Computed values

slab model of the tetragonal ZrO2 (101) surface (P42/nmc, free-standing, 5 cation layers), 3.6 x 3.6 x 5.2 Å reference cell for hkl, uncovered surfaces by r²SCAN+rVV10 (remark: the same calculation in HSE06 missed its lab check; the k-mesh can miss a band edge) => ionisation energy (from the bulk band edge, mean of both faces) 7.58 eV
substitutional Mn on Ni sites at the (011) twin boundary of MnP-type NiSi, lowest-energy site, one solute atom per 0.66 nm² by r²SCAN => shortest Mn-Si distance from the solute 2.22 Å, shortest Mn-Ni distance from the solute 2.66 Å, Bader charge of the Mn solute 0.03 e, Hirshfeld magnetic moment of the Mn solute 1.50 μB, Voronoi volume of the Mn solute 11.7 Å³
second transition state of H3PO4-aided water attack on the SiO2 model cluster Si(OH)3-OSiH3 in aqueous solution (Si–O cleavage pathway), 3 further explicit waters, etchant at 1 mol/L, associative path; at this point: H transfer by ωB97M-V/SMD//B3LYP-D4 => Si-O Wiberg bond order (bond to the leaving group) 0.55, intrinsic atomic orbital charge on the central Si 1.87 e, intrinsic atomic orbital charge on the leaving O -1.01 e
loss of F⁻ from gaseous SnFBr3⁻ to give SnBr3 by ωB97M-V//ωB97X-D3(BJ) (remark: not checked against measurements) => dissociation energy at 0 K 3.82 eV